DFT results

PuH₃ in P3̄m1, substitutional Sc impurity at the Pu site, 1/12 substitution; PBEsol+SOC; near-Fermi-level density of states (DOS, window half-width ≈ 0.4 eV) 0.949 states/eV per atom; net magnetic moment of the simulation cell (spin only) 4.576 Bohr magnetons; maximum spin magnetic moment on a single atom 4.383 Bohr magnetons; magnitude of the largest atomic orbital magnetic moment 2.569 Bohr magnetons
Ge3S2I2 in C2/m, sheet, 1 layer; hybrid DFT (HSE06); electron affinity (EA) 3.95 eV
Ta₂CuAl₅ in P4/mmm, neutral missing Ta atom (next to 12 Al), supercell size: 32 atoms; DFT (r2SCAN); near-Fermi-level density of states (DOS, window half-width ≈ 0.4 eV) 0.407 states/eV per atom
BaCoO₃ in Cmcm, (100) surface plane, 11.4 Å thick film; DFT (r2SCAN); γ_surf 0.66 J/m²
In₂Ga₄Te₃S₃ in Cm, free-standing 2D crystal, number of layers: 1; vdW-DF-cx (remark: doubtful: it includes the strain energy of another functional's geometry); ΔHf -0.40 eV/atom
IrPTe in Pbca; hybrid DFT (HSE06) (remark: doubtful: it includes the strain energy of another functional's geometry); ΔHf -0.67 eV/atom
Hf₄In₂BN in P3̄m1, substitutional Se impurity at the B site, 1/4 substitution; HSEsol; near-Fermi-level density of states (DOS, window half-width ≈ 0.4 eV) 0.285 states/eV per atom
ZnWF₆ in R3̄, neutral missing Zn atom, supercell size: 32 atoms, reference: pure elements; WC; ΔEf -1.23 eV